Calculated properties

crystal	system	method	remark	result
a-SiO₂ with CH₃ bonded to surface Si at 4.1 groups/nm²	N atom (in a molecule with no bond to the surface; bonded to 2 N) of intact adsorbed benzotriazole, adsorbed at a surface density of 0.69 × 10¹⁴ per cm²	PBEsol ΔSCF on r2SCAN+rVV10 geometries	its lab check passed, but had no case like this; one small patch, and a learned potential made the glass	EB(N 1s) (adsorbate-free surface E_vac = 0, calibrated to one experimental line) 404.89 eV
gaseous SnHMe3	name: hydridotrimethyltin	r2SCAN-D4//ωB97X-D3(BJ)	not checked against measurements	vertical ionisation energy (VIE) 9.49 eV; adiabatic IE 8.65 eV
formation of Rh(CH₃C(O)CHC(CH₂)O)(acac)2* + OH* from Rh(acac)3* + O* over Rh(211)	acac: acetylacetonate	RPBE//rev-vdW-DF2	this method puts whole depositions too far uphill	reaction energy with each species adsorbed separately -0.23 eV
OH-terminated amorphous InGaZnO₄ (6.9 OH nm⁻²)	reaction [C6H6N]* + MoO2Cl2 → Cl* + [C6H6N]MoO2Cl at a full inhibitor layer of aniline (bound by aniline + OH* → C6H6N* + H2O; 4.3 per nm²), less one molecule per cell,, A = 1.16 nm² per cell	optB88-vdW//r2SCAN+rVV10	not checked against measurements; one patch of a glass that a learned potential made; the slab has a lower form	overall energy change of reaction from isolated reactants to isolated products 1.03 eV